Simulation summary

Crystal, Symmetry, System, Functional, Remark, Result
Zr₅Sn₂C₃, #166, lattice fixed to that of Zr₅Zn₂C₃, r2SCAN, -, density of states within about 0.2 eV of the Fermi level 0.264 states/eV per atom
Nb₈Al, #12, -, PBEsol, doubtful: it relaxed to a cell whose proportions differ from the given one's by over 8%, density of states within about 0.2 eV of the Fermi level 1.011 states/eV per atom
NbMoIr₂Co₄, #38, -, PBEsol, -, density of states within about 0.2 eV of the Fermi level 0.786 states/eV per atom; spin polarisation near the Fermi level 2.49 %; shear modulus (Hill average) 155.2 GPa; Young's modulus (Hill average) 397.0 GPa; largest spin moment on one atom 0.230 μB; Poisson's ratio (Hill average) 0.279
BaLa₄Y₄, #139, lattice fixed to that of BaSr₄Y₄, PBEsol, -, density of states within about 0.2 eV of the Fermi level 1.819 states/eV per atom
HfSnPtTe₆, #156, -, LDA, -, density of states within about 0.2 eV of the Fermi level 0.350 states/eV per atom
Ni₅TlAs, #123, -, LDA, -, density of states within about 0.2 eV of the Fermi level 0.246 states/eV per atom
Ni₂Cu₂InBi, #187, -, rSCAN, -, density of states within about 0.2 eV of the Fermi level 0.282 states/eV per atom
YScSe, #129, "biaxially strained by +1.6% in the (001) plane, cell otherwise fixed", OFR2, -, density of states within about 0.2 eV of the Fermi level 0.851 states/eV per atom
Sr2LaSnO, P4/mmm, -, OFR2, -, density of states within about 0.2 eV of the Fermi level 0.483 states/eV per atom
Rh₇Ag, #225, under biaxial strain of -1.2% in the (001) plane, HSEsol, -, "density of states within about 0.2 eV of the Fermi level 0.862 states/eV per atom; energy relative to the unstrained cell 4.707 meV/atom; mean in-plane stress, positive in tension -4.940 GPa"
ScCu₂Co, #123, -, LDA, -, density of states within about 0.2 eV of the Fermi level 0.214 states/eV per atom; mean Fermi velocity 3.477 10⁵ m/s
Sc₃ZrPd₂, #123, -, WC, -, density of states within about 0.2 eV of the Fermi level 0.980 states/eV per atom
ZrNi₂Ge, #194, under biaxial strain of +0.8% in the (0001) plane, LDA, -, density of states within about 0.2 eV of the Fermi level 0.696 states/eV per atom
SnSiSe, #129, -, AM05, -, density of states within about 0.2 eV of the Fermi level 0.287 states/eV per atom
Hf₄WMn₅, #123, -, rev-vdW-DF2, -, density of states within about 0.2 eV of the Fermi level 1.002 states/eV per atom; largest spin moment on one atom 0.042 μB
Fe₂Li₆CuAg, #8, lattice fixed to that of Fe₂Pd₆CuAg, v2-sregTM, -, density of states within about 0.2 eV of the Fermi level 0.470 states/eV per atom; spin polarisation near the Fermi level -31.06 %; largest spin moment on one atom 2.621 μB
Ti₂Co₇, #12, -, r2SCAN+rVV10, doubtful, density of states within about 0.2 eV of the Fermi level 0.890 states/eV per atom; spin polarisation near the Fermi level -47.19 %; largest spin moment on one atom 1.822 μB
Sc₅Pt₄Li, #123, under biaxial strain of -2.4% in the (001) plane, PBEsol, -, "density of states within about 0.2 eV of the Fermi level 0.836 states/eV per atom; mean in-plane stress, positive in tension -2.606 GPa"
MnFe₂Ga₃, #65, -, TM, -, density of states within about 0.2 eV of the Fermi level 0.576 states/eV per atom; spin polarisation near the Fermi level -47.36 %; largest spin moment on one atom 2.571 μB
Mn₂Pt₅Co, #156, under biaxial strain of +3% in the (0001) plane, PBEsol, -, "density of states within about 0.2 eV of the Fermi level 1.212 states/eV per atom; spin polarisation near the Fermi level 25.39 %; largest spin moment on one atom 3.638 μB; mean in-plane stress, positive in tension 8.377 GPa"
NbTi2SSe5, P3m1, -, HSE06, -, density of states within about 0.2 eV of the Fermi level 0.282 states/eV per atom
Ag₃Pd₃Sn₂, #160, +6.75% [0001]/[11̄00] shear strain, r2SCAN, -, density of states within about 0.2 eV of the Fermi level 0.307 states/eV per atom; energy relative to the unstrained cell 5.242 meV/atom; shear stress 1.456 GPa
WNi₂, #139, -, WC, -, density of states within about 0.2 eV of the Fermi level 0.622 states/eV per atom; mean Fermi velocity 1.850 10⁵ m/s
NbGeAs, P4/nmm, -, LDA, -, density of states within about 0.2 eV of the Fermi level 0.326 states/eV per atom